Calculated properties

compound & method & remark & film material's bulk k-value (static, out-of-plane) & optical permittivity ε$_{opt}$ of the film material (bulk crystal, along the film normal) \\
\hline
Pnma SrZrO3(010) on Pnma SrRuO3(010) & r2SCAN+rVV10 & this method missed its lab check & 36.0 & 4.25 \\
SiO$_2$(10-10) [P3$_2$21]/MoN(11-20) [P6$_3$mc] interface & r2SCAN+rVV10 & this method missed its lab check & 4.51 & 2.43 \\
HfO$_2$(001) [P4$_2$/nmc] (distorted by relaxation)/TaN(100) [Fm-3m] interface & r2SCAN+rVV10 & this method missed its lab check & 16.9 & 4.48 \\
YF$_3$(010) [Pnma]/Cu(110) [Fm-3m] interface & r2SCAN+rVV10 & this method missed its lab check & 8.93 & 2.59 \\
SrHfO$_3$(010) [Pnma]/Fe(100) [Im-3m] interface & r2SCAN+rVV10 & this method missed its lab check & 29.0 & 4.09 \\
ZrSiO$_4$(110) [I4$_1$/amd]/W(110) [Im-3m] interface & r2SCAN+rVV10 & this method missed its lab check & 12.5 & 3.83 \\
P4/nmm LaOBr(001) on P42/mnm RuO2(100) & r2SCAN+rVV10 & this method missed its lab check & 11.1 & 4.27 \\
Fm-3m CaF2(111) on Fm-3m Cu(111) & r2SCAN+rVV10 & this method missed its lab check & 7.05 & 2.20 \\